{"formula": "gaseous TaH2F", "case": "name: fluorodihydridotantalum", "xc": "ωB97M-V//ωB97X-D3(BJ)", "remark": "not checked against measurements; a ground state's spin is unsure", "adiabatic electron affinity E_ea [eV]": 0.64, "anion vertical detachment energy [eV]": 0.98}